DFT results

## MgIr₄Zn₂Ga (space group #123), V(Zn)⁰ defect (site 2 of 2), 32-atom host supercell, chemical potentials taken from the elemental phases
GGA-PBEsol results
E_f: 3.46 eV

## Ti₂MoPd (space group #225), Pd(Ti)⁰ defect, 32-atom host supercell, chemical potentials taken from the elemental phases
r²SCAN+SOC results
E_f: 1.29 eV

## ScCu₉Al₂ (space group #12), Al(Cu)⁰ defect (7-fold site), 36-atom host supercell, chemical potentials taken from the elemental phases
r²SCAN results
E_f: -0.70 eV

## TiTaGe (space group #139), V(Ta)⁰ defect, 30-atom host supercell, chemical potentials taken from the elemental phases
r²SCAN+SOC results
remark: doubtful: it includes the strain energy of another functional's geometry
E_f: 1.38 eV

## Ti5NbC3N3 (space group P3m1), neutral Ti-on-Nb antisite, 48-atom cell, from the pure elements
mBEEF results
remark: doubtful: it includes the strain energy of another functional's geometry
E_f: -1.27 eV

## TiNbC (space group R3m), neutral Ti interstitial, 24-atom cell, from the pure elements
MACE-MPA-0 (machine-learned potential) results
E_f: 4.29 eV

## Ga₂Al₆N₇P (space group #156), V(N)⁰ defect (site 6 of 7), 48-atom host supercell, chemical potentials taken from the elemental phases
GGA-PBEsol results
E_f: 5.07 eV

## In3Al2Sb5 (space group I-4m2), neutral In vacancy (site 1 of 2), 30-atom cell, from the pure elements
HSE results
remark: doubtful: it includes the strain energy of another functional's geometry
E_f: 3.20 eV

## LiTl₂GaF₆ (space group #164), Liᵢ⁰ defect, 30-atom host supercell, chemical potentials taken from the elemental phases
r²SCAN+SOC results
E_f: 0.10 eV

## ScZr₇ (space group #71), Oᵢ⁰ defect, 24-atom cell, Zr-rich growth conditions
GGA-PBEsol results
E_f: -5.82 eV

## TiSnTaS₆ (space group #8), Snᵢ⁰ defect, 27-atom host supercell, chemical potentials taken from the elemental phases
PET-OMat-S (machine-learned potential) results
remark: doubtful: it includes the strain energy of another functional's geometry
E_f: 1.08 eV

## CsMgTlF₄ (space group #107), Tl(Cs)⁰ defect, 35-atom host supercell, chemical potentials taken from the elemental phases
GGA-PBEsol results
E_f: 2.27 eV

## Mg2Rh5NiB2 (space group P4/mbm), neutral H interstitial, 40-atom cell, from the pure elements
SevenNet-0 (machine-learned potential) results
E_f: -0.14 eV

## Cd6SSe2Te3 (space group Pmm2), neutral S interstitial, 24-atom cell, from the pure elements
MACE-MPA-0 (machine-learned potential) results
E_f: 0.97 eV

## FeSeS (space group #14), V(Fe)⁰ defect, 24-atom host supercell, chemical potentials taken from the elemental phases
GGA-PBEsol results
E_f: 2.71 eV

## HfRu2FeC (space group P4/mmm), neutral Hf-on-Ru antisite, 30-atom cell, from the pure elements
HSE results
remark: doubtful: it includes the strain energy of another functional's geometry
E_f: 1.67 eV

## Rb₃NbSe₃Te (space group #160), Nb(Te)⁰ defect, 32-atom host supercell, chemical potentials taken from the elemental phases
HSE results
E_f: 7.16 eV

## SnGe₂Si₇ (space group #1), V(Ge)⁰ defect (site 2 of 2), 30-atom host supercell, chemical potentials taken from the elemental phases
GGA-PBEsol results
remark: doubtful
E_f: 2.82 eV

## NbMo₃Se₆Te₂ (space group #156), V(Mo)⁰ defect (site 2 of 3), 36-atom host supercell, chemical potentials taken from the elemental phases
r²SCAN results
remark: doubtful: it includes the strain energy of another functional's geometry
E_f: 4.05 eV

## BaBiSe3 (space group P-1), neutral Se-on-Bi antisite, 30-atom cell, from the pure elements
GGA-PBEsol results
remark: doubtful: the cell isn't fully relaxed
E_f: 1.63 eV

## TiMo₂SiC₄ (space group #156), Oᵢ⁰ defect, 32-atom host supercell, chemical potentials taken from the elemental phases
HSE results
remark: doubtful: it includes the strain energy of another functional's geometry
E_f: -1.47 eV

## Ti₂Ru₃IrAl₂ (space group #123), V(Ti)⁰ defect, 32-atom host supercell, chemical potentials taken from the elemental phases
GGA-PBEsol results
E_f: 5.12 eV

## Zr2Ti3NbN6 (space group Pmm2), neutral Ti-on-Zr antisite (site 2 of 2), 48-atom cell, from the pure elements
SevenNet-l3i5 (machine-learned potential) results
E_f: -0.27 eV

## LuPtSn (space group #157), Sn(Pt)⁰ defect (next to 3 Lu and 6 Sn), 27-atom host supercell, chemical potentials taken from the elemental phases
optB88-vdW results
remark: doubtful: it includes the strain energy of another functional's geometry
E_f: 3.22 eV

## SnGe₅Si₂ (space group #38), V(Ge)⁰ defect (site 3 of 4), 32-atom host supercell, chemical potentials taken from the elemental phases
MACE-MPA-0 (machine-learned potential) results
remark: doubtful: a label or description may not fit the structure that was computed
E_f: 0.96 eV

## YCu₂As₂ (space group #164), V(As)⁰ defect, 30-atom host supercell, chemical potentials taken from the elemental phases
GGA-PBEsol results
E_f: 2.43 eV

## Mg₄NbPd₅ (space group #123), V(Pd)⁰ defect (site 2 of 3), 40-atom host supercell, chemical potentials taken from the elemental phases
PET-OMat-S (machine-learned potential) results
E_f: 2.19 eV

## CdHgS2 (space group I-42d), neutral S vacancy, 32-atom cell, from the pure elements
SevenNet-0+D3(BJ) (machine-learned potential) results
E_f: 1.78 eV

## In₃AlAs₂Sb₂ (space group #42), As(Al)⁰ defect, 32-atom host supercell, chemical potentials taken from the elemental phases
MACE-MPA-0 (machine-learned potential) results
E_f: 1.47 eV

## PtTiNb₂S₈ (space group #156), Sᵢ⁰ defect, 36-atom host supercell, chemical potentials taken from the elemental phases
MACE-MPA-0 (machine-learned potential) results
remark: doubtful: it includes the strain energy of another functional's geometry
E_f: 1.87 eV

## Fe3Si (space group P4/mmm), neutral Si vacancy, 32-atom cell, Fe-rich
GGA-PBEsol results
E_f: 2.53 eV

## bismuth sulfide (space group #2), V(Bi)⁰ defect (site 1 of 3), 30-atom cell, Bi-rich growth conditions
r²SCAN+D3(BJ) results
E_f: 3.10 eV